First-principles data

Task: estimate the r²SCAN+rVV10 with HSE06 band edges result for the selenium vacancy (VSe) in tetragonal ordered CdTe$_{0.5}$Se$_{0.5}$ (space group I$\bar{4}$2d) (remark: further charges may be stable).
Answer: (0/2+) thermodynamic transition level above the valence band edge 0.79 eV and (0/2+) thermodynamic transition level below the conduction band edge 0.67 eV

Q: What does r²SCAN give for monoclinic Bi$_2$O$_6$W(20$\bar{1}$) surface (space group C2/m) (outermost layer 2 O, subsurface O, from the bulk band edges)?
A: The CBM depth below vacuum is 4.37 eV.

Task: estimate the r²SCAN result for a dilute Ag solute in η-AuSn4 (space group Ccce) (remark: it replaces Sn; with a chemical potential of 0.0 eV for the replaced atom).
Answer: solution energy E$_{sol}$ (elemental solute reference) 0.07 eV

Q: What does HSE06 give for orthorhombic Cu$_2$O$_3$Sr(001) surface (space group Cmmm) (outermost layer a half layer of Sr, subsurface Cu$_2$O$_3$, from the bulk band edges)?
A: The CBM depth below vacuum is -0.39 eV.